compound; space group; case; method; remark; result
CoGa2; P4/mmm; -; MACE-MPA-0 (machine-learned potential); -; compression modulus 125 GPa
Cd6S5Se; P3m1; -; PET-MAD-S 1.6 (machine-learned potential); -; cell volume per atom 25.9 A^3/atom
Ca4Au4Bi3As; Imm2; -; DFT (PBEsol); without LO-TO splitting; maximum zone-center phonon frequency (no LO-TO splitting) 208 cm-1
Pt3Ag2Cu; P-3m1; uniaxial strain ∥ [11-20]: +2%, transverse dimensions constant; DFT (r2SCAN); without LO-TO splitting; maximum zone-center phonon frequency (no LO-TO splitting) 230 cm-1